DFT results

| Compound | Symmetry | Case | Theory | Remark | Result |
|---|---|---|---|---|---|
| aqueous [PO₄]³⁻ ion | - | tetrahedral, singlet | B3LYP-D4/C-PCM with no outer waters | - | highest vibrational wavenumber in the harmonic approximation 947 cm-1 |
| amorphous InGaZnO₄ quenched at 270 K/ps | - | Ga atom (with a share of the trapped electrons; neighbours O at 1.87, 1.89 and 1.96 Å; nearest metal In at 2.71 Å; 1.67 Å from the defect) at an O vacancy (charge 0; the missing O was bonded to 1 In and 2 Ga; nearest metals Ga at 1.7 Å, In at 2.0 Å, Ga at 2.1 Å, Ga at 3.0 Å and Zn at 3.3 Å) | r2SCAN ΔSCF | not checked against measurements; a learned potential made the glass | gallium 2p core-level binding energy minus its mean value in the film without defects -0.78 eV |
| Ru(0001), with a quarter layer of O in hcp hollows (2×2) | - | C atom (bonded to 3 H and C; one of 2 alike) of intact adsorbed AlMe2(OiPr), coverage 0.99 per nm² | RPBE ΔSCF on r2SCAN+rVV10 geometries | its lab check passed, but had no case like this | Fermi-referenced C 1s XPS binding energy calibrated to a single measured peak 284.21 eV |
| tetragonal SnO₂ (P42/mnm) with 4.17% of the Sn atoms replaced by Ge (1.1×10²¹ cm⁻³) | - | periodic array of neutral dopants, at the undoped r2SCAN lattice, no spin-orbit coupling | HSE06 on r2SCAN geometries | this method missed its lab check | theoretical dopant-induced band-gap change ΔE_g between host-derived band edges -0.133 eV |
| argon–tantalum neutral-atom pair in isolation | - | lowest electronic state found, relative to the separate atoms | scalar-relativistic PBE0 | not checked against measurements; lacks spin-orbit coupling, which matters here | potential energy of interaction with the atoms 1 Å apart 141.9 eV; potential energy of interaction with the atoms 1.1 Å apart 93.76 eV; potential energy of interaction with the atoms 1.2 Å apart 62.55 eV; potential energy of interaction with the atoms 1.3 Å apart 42.10 eV; potential energy of interaction with the atoms 1.4 Å apart 28.52 eV; potential energy of interaction with the atoms 1.5 Å apart 19.36 eV |
| C₂H₂ on amorphous Al₂O₃ with 7.2 OH/nm² | - | coverage 0.90 per nm², intact | r2SCAN+rVV10 | not checked against measurements; one small patch, and a learned potential made the glass; the surface is metastable, as it has a lower form; at best metastable, as a reacted form is lower in r2SCAN+rVV10 | adsorption energy, negative when adsorption is favourable -0.47 eV |
| bare TiN(100) | - | reaction [CH3O]* + Ru(PhEt)(Et-chd) → [CH3O]Ru(PhEt)* + Et-chd (Ru(PhEt)(Et-chd) = (1-ethyl-1,4-cyclohexadiene)(ethylbenzene)ruthenium) at a full inhibitor layer of trimethoxy(propyl)silane (bound by Si(nPr)(OMe)3 → SiC5H13O2* + CH3O*; 1.7 per nm²), 1.78 nm² cell | r2SCAN+rVV10 | not checked against measurements; a spectator ligand has slipped on or left its metal; from a constrained structure, not a true saddle; its electronic state is in doubt | activation barrier from the adsorbed state 2.41 eV |
| Ti3AlC2 | P63/mmc | averaged over orientations, single crystal with fully diffuse surfaces | RPBE + a Boltzmann size-effect model | not checked against measurements; its bulk resistivity comes from a calculation that missed its lab check | thin-film resistivity at 295 K and 5 nm thickness 67.0 μΩ cm; thin-film resistivity at 295 K and 10 nm thickness 50.2 μΩ cm; thin-film resistivity at 295 K and 20 nm thickness 41.1 μΩ cm; thin-film resistivity at 295 K and 50 nm thickness 35.7 μΩ cm |
| gas-phase dissociative electron attachment e⁻ + SiCl2(NCMe) → SiCl(NCMe) + Cl⁻ | - | NCMe: acetonitrile | PBE0-D3(BJ)//ωB97X-D3(BJ) | not checked against measurements | thermodynamic energy threshold E_thr at 0 K 0.43 eV |
| Pd₅Ga₃ | Pbam | r2SCAN structure, axes c < a < b | LAK + Boltzmann transport with a constant mean free path | the same calculation in r2SCAN missed its lab check | apparent Hall density at T = 295 K based on the magnitude of the average R_H 1.84 ×10²² cm⁻³; ratio of Hall mobility to mean free path (in nm) at 295 K 1.93 cm²/Vs |
| OH/4H-SiC(0001) (one OH on every first-layer Si) | - | reaction Mo(CO)6 → Mo(CO)5* + CO, 0.98 nm² cell, gas at 10 Pa | transition-state theory on r2SCAN+rVV10 | not checked against measurements; on the hexagonally stacked one of this polytype's two terraces | activation energy from the local Arrhenius slope for gaseous product desorption at 250 °C 0.08 eV; log10 of the frequency factor for desorption of the gaseous product in s⁻¹ at 250 °C 13.8; log10 k_des (k_des in s⁻¹) for the gaseous product at 250 °C 13.0 |
| additional Cl atom in a-Ta₄N₅ | - | in one cell, at the most stable site, with nearby atoms Ta 2.52, Ta 2.54, N 2.65, N 2.65, N 2.73, Ta 2.73, Ta 2.96, Ta 3.17, Ta 3.20 Å away | DFT-r2SCAN | a most stable site has a host atom moved to another place, and a lower one may have been missed; a learned potential made the glass | wavenumber of the lowest of three localised chlorine modes in a rigid host 179 cm-1; vibrational wavenumber of Cl in the frozen host (intermediate of three modes) 299 cm-1; vibrational frequency ν_max of Cl (highest of 3 modes, fixed host) 330 cm-1 |
| clean rutile-SnO₂(110) slab | - | O atom (in ClMoO2; bonded to Mo, and to Sn of the surface) of the adsorbed product of the step MoO2Cl2 → MoO2Cl* + Cl*, coverage 0.78 per nm² | r2SCAN ΔSCF on r2SCAN+rVV10 geometries | not checked against measurements; the product may have lower forms; less sure, as electrons probably drifted into a level that the hole pulls down | O 1s binding energy minus that of O bonded to Mo in gaseous MoO₂Cl₂ -1.21 eV; final-state contribution to the O 1s core-level shift relative to O bonded to Mo in gas-phase MoO₂Cl₂ -1.64 eV |
| a-HfO₂ with a surface OH coverage of 6.7 per nm² | - | reaction [C2H3O2]* + HfCl4 → Cl* + [C2H3O2]HfCl3* at a full inhibitor layer of acetic acid (bound by AcOH + OH* → C2H3O2* + H2O; 6.7 per nm²), less one molecule per cell,, 1.19 nm² cell | rev-vdW-DF2//r2SCAN+rVV10 | not checked against measurements; in the adsorbed product the ligand only bridges to the surface; one patch of a glass that a learned potential made | E(adsorbed products) − E(separated reactants) -1.16 eV |
| reaction Ta(Cp)* → Ta* + (Cp)* on Al-terminated Al3Ta(110) | - | - | rev-vdW-DF2 | - | Ta–C distance in the transition state, breaking bond 3.35 Å; abs(ν_imag) at the TS, rigid slab 30 cm-1; q_ads(TS), net Bader charge -1.07 e; zero-point energy contribution to the forward activation barrier -0.07 eV |
| organosilicate glass (SiCOH) with 25% of its bridges as Si-CH₂-Si (Si₃₂C₁₆O₄₈H₃₂ model) | - | reaction Si-O + H2O → Si-OH + H-O of one molecule with one Si-O bond, at one 1.64 Å bond picked as typical, with the attacked Si bonded to 2 O and 2 C, and the leaving O to 2 Si at an angle of 131° to the bond | rev-vdW-DF2 on r2SCAN+rVV10 geometries | not checked against measurements; the glass is a bond-switching model | initial-state energy (molecule next to the bond) referenced to the free gas and the bare glass -0.52 eV |
| amorphous phase of In-Ga-Zn-O with 2:1:2 cation stoichiometry | - | Ga atom (bonded to 4 O at 1.83 to 1.88 Å), defect-free, quenched sample 2 | HSE06 on r2SCAN geometries | such values missed their lab check; a learned potential made the glass | quadrupole interaction constant C_Q of the ⁷¹Ga nucleus 22.7 MHz |
| H-doped InGaZnO₄ (R3m, 1.56% of O sites, 7.7×10²⁰ cm⁻³) | - | crystal with Ga and Zn in separate layers, periodic array of neutral dopants, site beside 1 Ga and 3 Zn, at the undoped r2SCAN lattice, no spin-orbit coupling | DFT-r2SCAN | not checked against measurements; the Fermi level is uncertain | Fermi level position above the CBM 0.877 eV |
| transformation of HF plus SiCl(OSiH₃)₃ into HCl plus SiF(OSiH₃)₃ under aqueous conditions | - | undissociated molecules at 1 mol/L in pure water, no explicit solvent | ωB97M-V/SMD//B3LYP-D4 | checked against only a few measurements; the continuum hydrates HF too weakly | ΔG at 25 °C -41.6 kJ mol⁻¹; electronic reaction energy ΔE -39.8 kJ mol⁻¹ |
| pristine (010) facet of Pnma NiSi (smallest lattice constant b) | - | surface Ni atom (bonded to 5 Si; 0.1 Å below the surface's top heavy atom; one of 4 alike) | r2SCAN+rVV10 | the thin slab distorts; the surface is metastable, as it has a lower form | d_min(Ni–Si) 2.27 Å; max. Ni-Si bond distance 2.62 Å |
| reaction Al(iPr-amd)Cl2* → Al(iPr-amd)Cl* + Cl* on Al/Co-terminated CoAl(110) | - | iPr-amd: N,N'-diisopropylacetamidinate | RPBE//rev-vdW-DF2 | the program warned about an electronic state; the reactant is unbound in this method, so this means little | forward barrier E_a,fwd, referenced to the adsorbed reactant 0.06 eV |
| the reaction N2* → 2 N* on Ir(111) precovered with 7.8 NH per nm² | - | 1.03 nm² cell | r2SCAN+rVV10//rev-vdW-DF2 | the same calculation in rev-vdW-DF2 missed its lab check on clean surfaces' barriers; the layer rearranges into a higher form than its reference, and a lower one may exist | forward barrier E_a,fwd, referenced to the adsorbed reactant 3.66 eV; E_a,rev (from separately adsorbed products) 2.08 eV; transition-state energy referenced to the vapor-phase reactant 3.06 eV; ΔΔE_TS (covered − clean, each vs. gas phase) 1.26 eV |
| initially bare anatase TiO2(101), after replacing 3.4 O per nm² by 2 Cl each | - | reaction O(surface) + 2 HCl(g) → 2 Cl(surface) + H2O(g), 1.16 nm² cell | r2SCAN+rVV10 | not checked against measurements | average reaction energy from zero to this coverage -0.93 eV; average reaction energy from 2.6 per nm² to this coverage -0.56 eV |
| gas-phase dissociative ionization e⁻ + YH(OMe)2 → Y(OMe)2 + H⁺ + 2 e⁻ | - | - | CCSD(T)//ωB97X-D3(BJ) | not checked against measurements | thermodynamic energy threshold E_thr at 0 K 16.53 eV |